Formula; System; Method; Remark; Thermochemical threshold E_th(0 K) [eV]
gas-phase dissociative electron attachment e⁻ + Cu(OH)(dmap) → Cu(OH) + dmap⁻; dmap: 1-dimethylamino-2-propoxo; r2SCAN-D4//ωB97X-D3(BJ); not checked against measurements; 1.82
dissociation of an isolated NbOCl3 molecule into NbCl3 and O⁻ upon capture of a free electron; -; PBE0-D3(BJ)//ωB97X-D3(BJ); not checked against measurements; 5.92